Q: What does PET-OMat-S (machine-learned potential) give for Bi₂GaInO₆ (P6̄m2, No. 187)?
A: The volume per atom is 15 Å³/atom.

Q: What does PBE+D3(BJ) give for BiSb₃Te₆ (R3m, No. 160) ((0001) plane strained biaxially by -0.75%)?
A: The volume per atom is 32 Å³/atom.

Q: What does r²SCAN give for BiNaO₆Zr₂ (P4mm, No. 99)?
A: The volume per atom is 14 Å³/atom.

Q: What does HSE06@PBE give for Ge₂O₈SiSn (Cmmm, No. 65)?
A: The computed minimum direct band gap is 3.656 eV.

Q: What does GFN1-xTB (tight binding) give for AlGa₂In₃N₆ (P3m1, No. 156) ([0001] axis strained uniaxially by -0.5%)?
A: The volume per atom is 15 Å³/atom.

Q: What does GGA-PBEsol give for MgN₄Si₂Zn (P2₁, No. 4) ((001) plane strained biaxially by +0.75%)?
A: The volume per atom is 11 Å³/atom.

Q: What does LDA+U give for O₈TiWZr₂ (Pm, No. 6)?
A: The maximum spin magnetic moment on a single atom is 0.000 μ_B.

Q: What does GGA-PBE give for CRe₂SiY (Cmcm, No. 63) ((001) biaxial strain, ε∥ = +2%, ε⊥ = 0)?
A: The near-Fermi-level density of states (DOS, window half-width ≈ 0.2 eV) is 0.486 states/eV per atom and the mean in-plane stress (negative in compression) is 8.455 GPa.

Task: estimate the LDA result for La2BiAlO6 (C2/m).
Answer: volume per atom 13 Å³/atom

Task: estimate the LDA result for Cd4SSeTe2 (P-42m).
Answer: formation energy -0.5 eV per atom

Task: estimate the PET-MAD-S 1.6 (machine-learned potential) result for an isolated sheet of SSeSn (in-plane εxx = εyy = +1.6%) (remark: without LO-TO splitting).
Answer: top zone-centre optical mode 324 cm-1

Task: estimate the RPBE result for GaN₃ScY (P3m1, No. 156).
Answer: mh* (harmonic average over directions) 0.615 mₑ